Calculated properties

Formula  Space group  Case  Method  Remark  Result
MnP-type NiSi(010)–F–MnP-type NiSi(010) junction with 3.5 F atoms per nm²  -  listed from the bottom up, close-packed rows parallel  RPBE  the same calculation in r2SCAN missed its lab check; an idealized interface; the parted faces rebuild  work of separation for the easiest cleavage plane 1.60 J/m2
bare TiN(100)  -  trichloro(cyclopentadienyl)hafnium adsorbed, 1.16 nm² cell  r2SCAN+rVV10  not checked against measurements  E_ads of the molecule (negative = bound) -2.64 eV
an O vacancy in amorphous In-Zn oxide (In:Zn = 1:3)  -  153-atom sample no. 4  HISS + transition-state theory with r2SCAN prefactors  a learned potential made the glass; not checked against measurements  log10 D (cm²/s) at 100 °C, q = +2 -18.2; log10 D (cm²/s) at 200 °C, q = +2 -14.8; log10 D (cm²/s) at 300 °C, q = +2 -12.6; log10 D (cm²/s) at 400 °C, q = +2 -11.1
gas-phase dissociative ionization e⁻ + Mo(PhEt)(CO)3 → Mo(PhEt)(CO)2⁺ + CO + 2 e⁻  -  PhEt: ethylbenzene  B2GP-PLYP-D3(BJ)//ωB97X-D3(BJ)  not checked against measurements  Eth (thermochemical, 0 K) 9.30 eV
clean GaAs(110) surface  -  adsorbed product of the step HfCl4 → HfCl3* + Cl*, coverage 0.74 per nm²  r2SCAN on r2SCAN+rVV10 geometries  the product may have lower forms  ΔE_vac (adsorbate-covered minus adsorbate-free surface) 0.05 eV
hydroxylated α-cristobalite SiO2(101) (single silanols, 4.9 OH/nm²)  -  band of the Si-O stretch of OH bonded to Si (mixed with the motion of the slab's own bonds; the lower in wavenumber of 2 such; one mode per cell) at the reacting site before the step O-Hf(C5H5)(NMe2)2* → O-HfH(C5H5)(NMe2)* + MeN=CH2 (earlier: HfCp(NMe2)3 binds at O-H and loses NMe2 as HNMe2), 1.6 nm² cell  r2SCAN+rVV10  -  bond length averaged over the stretching bonds 1.634 Å; Cartesian interatomic force constant along the bond 25.1 eV/Å²; band composition (share of the assigned motion) 75 %
Si dangling bond back-bonded to two O atoms and one Si atom near the SiO2/Si0.75Ge0.25(110) interface (Si0.75Ge0.25 strained to Si)  -  1.4 Å into the amorphous SiO2 from interface 1, Fermi level at the VBM of Si0.75Ge0.25, against H2 molecules  r2SCAN  one site in one model; not checked against measurements  E_f from the H-passivated site, q = +1 1.44 eV; E_f from the H-passivated site, q = 0 1.48 eV; E_f from the H-passivated site, q = -1 2.45 eV
Cu–Ag pair (neutral atoms, isolated)  -  lowest electronic state found, classical scattering by the repulsive part of the potential, by centre-of-mass energy  scalar-relativistic LDA  not checked against measurements  MTCS at 100 eV 4.20 Å²; MTCS at 300 eV 2.65 Å²; MTCS at 1000 eV 1.44 Å²; MTCS at 3000 eV 0.786 Å²
Mo(110), with half a layer of O in threefold hollows (2×1)  -  N atom (bonded to 2 C and Sn, and to Mo of the surface; one of 2 alike) of intact adsorbed Sn(NMe2)4, coverage 0.89 per nm²  r2SCAN ΔSCF on r2SCAN+rVV10 geometries  not checked against measurements  N 1s core-electron binding energy shift (ΔCEBE) relative to N attached to 2 C and one Sn in gaseous TDMASn, corrected by adding the work function of the surface without adsorbates 0.12 eV; N 1s core-level shift excluding final-state screening (vs. N coordinated to 2 C and one Sn in Sn(NMe2)4 gas, adsorbate-free substrate work function added) 2.34 eV; final-state (screening) part of the N 1s shift (relative to N bonded to 2 C and Sn in gaseous Sn(NMe2)4, after adding the adsorbate-free surface's work function) -2.22 eV
AlFI2 adsorbed on the Al-terminated Al3Ti(110) surface  -  -  rev-vdW-DF2  -  adsorption-induced change in zero-point energy 0.01 eV; sum of net atomic Bader charges over the adsorbate -1.22 e; adsorption-induced work function shift Δφ for a surface area of 1.4 nm² per adsorbate 0.32 eV; highest harmonic wavenumber of the adsorbate 446 cm-1
fcc Cu(111) / Zr-terminated CrB-type ZrSi(010) junction  -  listed from the bottom up, matched at 15:6 surface cells, strained by up to 1.5%, close-packed rows parallel  r2SCAN + Landauer transport  this method missed its lab check on sharp joins of pure metals; an idealized interface  resistance–area product (RA) 3.98 fΩ m²; R̄ (incident from bottom Cu) 85.2 %; mean backscattering probability for electrons from the upper ZrSi 46.2 %; areal Landauer conductance 0.1649 ×10¹⁵ S/m²
amorphous HfO2 with 6.7 OH per nm²  -  reaction C2H3O2* + H2 → AcOH + H* at a full inhibitor layer of acetic acid (bound by AcOH + OH* → C2H3O2* + H2O; 6.7 per nm²), 1.19 nm² cell  HSE06-D3(BJ)//r2SCAN+rVV10  r2SCAN+rVV10 missed its lab check on layers' densities and losses; an approximate top, which may be no true saddle; an unconfirmed saddle; one patch of a glass that a learned potential made  activation energy from the adsorbed state 1.94 eV; ΔE‡ relative to the separated reactants 1.83 eV
clean MgO(100) surface  -  C atom (bonded to 3 H and N; one of 8 alike) of intact adsorbed Ti(NMe2)4, coverage 0.71 per nm²  PBEsol ΔSCF on r2SCAN+rVV10 geometries  its lab check passed, but had no case like this  C 1s binding energy (referenced to the vacuum level of the adsorbate-free surface, calibrated to one measured line) 290.10 eV
dipolar dissociation (DD) channel e⁻ + TaOCl → Cl⁻ + [TaO]⁺ + e⁻ (gas phase)  -  -  B2GP-PLYP-D3(BJ)//ωB97X-D3(BJ)  not checked against measurements; a ground state's spin is unsure; lacks the spin-orbit correction  Eth (thermochemical, 0 K) 8.79 eV
gas-phase oxidative addition Rh(MeCp) + SiH2Cl2 → Rh(SiH2Cl)(MeCp)Cl  -  -  ωB97M-V//ωB97X-D3(BJ)  this method missed its lab check on transition metals' reaction enthalpies  enthalpy change of the reaction at 298 K -162.5 kJ mol⁻¹; reaction free energy ΔG at 100 °C and 1 bar -95.0 kJ mol⁻¹; reaction free energy ΔG at 200 °C and 1 bar -75.8 kJ mol⁻¹; reaction free energy ΔG at 300 °C and 1 bar -56.6 kJ mol⁻¹; reaction free energy ΔG at 400 °C and 1 bar -37.5 kJ mol⁻¹
cyclo[C(CH2CH3)(SiH3)CHCHCHCH] adsorbate on IrSi(011) with Si termination (axes b < a < c)  -  -  optB88-vdW//rev-vdW-DF2  the same calculation in rev-vdW-DF2 missed its lab check  surface binding energy of the adsorbate, Eb (negative if bound) -1.67 eV; E_f [CH4(g)/SiH4(g)/H2(g) reference] 5.51 eV
zinc-blende indium arsenide  F-43m, cubic  P_{In} center, with the pure elements as reservoirs  rev-vdW-DF2 with HSE06 band edges  not checked against measurements  defect formation energy E^f for a mid-gap Fermi level 1.34 eV; preferred defect charge q with the electron chemical potential at mid-gap 2 e
Li2IrIn  F-43m, cubic  -  RPBE  not checked against measurements  (ħω_p)² 32.9 eV²
dimerized Si(100)-(2×1) with one terminal Si-Cl bond per dimer atom  -  etch step (*Si)2(*SiCl)SiCl + HF(g) → (*Si)2SiClF + *SiHCl (HF breaking the Si-Si dimer bond), 1.18 nm² cell  rev-vdW-DF2//r2SCAN+rVV10  not checked against measurements  reactant adsorption energy (negative if bound) -0.14 eV; ΔE_rxn from isolated reactants to product -0.47 eV
dissociation of adsorbed CN into adsorbed C and N atoms on the Al/Sc-terminated Al3Sc(111) surface  -  -  RPBE//rev-vdW-DF2  not checked against measurements; the surface itself rearranges; an adsorbed atom has sunk below the surface  ΔE of reaction with adsorbates at infinite separation -0.79 eV
amorphous oxide with a metal composition of In:Ga:Zn = 1:2:1  -  O atom (neighbours In at 2.07 Å (which has 5 O), In at 2.09 Å (5 O), In at 2.24 Å (5 O); 3.09 Å from the defect) at an O vacancy holding two H (charge +1; as H2; the missing O was bonded to 2 In, 1 Ga and 1 Zn; nearest metals Zn at 2.3 Å, In at 2.3 Å, In at 2.5 Å, Ga at 2.5 Å and In at 3.3 Å)  LAK on r2SCAN geometries  not checked against measurements; a learned potential made the glass; this form is never the stable one in HSE06  Fermi contact coupling A_iso of ¹⁷O -21.8 MHz; smallest-magnitude principal value of the ¹⁷O hyperfine tensor -14.3 MHz; intermediate-magnitude principal component of the oxygen-17 hyperfine interaction -14.5 MHz; largest-magnitude principal value of the ¹⁷O hyperfine tensor -36.4 MHz
hydrogen interstitial defect in amorphous In-Ga-Zn oxide of metal composition In:Ga:Zn = 2:1:2  -  charge -1, as a hydroxyl whose O is bonded to Ga at 1.89 Å, Zn at 1.97 Å, with the next O 1.66 Å from H  r2SCAN  a learned potential made the glass; this method's wavenumbers just missed their lab check  harmonic ν(O-H) 2932 cm-1; O-H bond length 1.004 Å; q_Bader(H) 0.63 e
elementary step cyclo[C(CH2CH3)CH2CH2CH2CH2]* → cyclo[C(CH2CH3)CH2CH2CH2CH]* + H* on the Ru(0001) surface  -  -  r2SCAN+rVV10//rev-vdW-DF2  not checked against measurements  ΔE of reaction with adsorbates at infinite separation -0.90 eV
cleavage of the Si–O bond in Si(CH3)2(OH)-OSiH3, a molecular model of low-k organosilicate glass, by aqueous HF  -  3 further explicit waters, etchant at 1 mol/L, associative path  LC-ωPBE-D3(BJ)/SMD//B3LYP-D4  this method missed its lab check; in ωB97M-V/SMD it lies below a neighboring minimum, so is no barrier from that side  G(TS2) − G(separated reactants) for H transfer at 25 °C 72.7 kJ mol⁻¹; Gibbs free energy change from the isolated reactants to the third transition state (coupled Si-O cleavage and H transfer) at 25 °C 73.4 kJ mol⁻¹